Calculations on the C_i–N_i center in diamond cubic Si (Fd-3m, No. 227) (charge 0, spin 1/2, about Cs symmetry, nucleus: Si with 4 Si at 2.33 to 2.36 Å, 3.15 Å from the atom with the most spin, mean of 2 alike) with r²SCAN on HSE06 geometries (remark: the isotropic part lacks core polarization) yield a Si-29 contact hyperfine constant of -36.9 MHz and a silicon-29 dipolar hyperfine coupling constant (A∥ − A_iso)/2 of -4.61 MHz.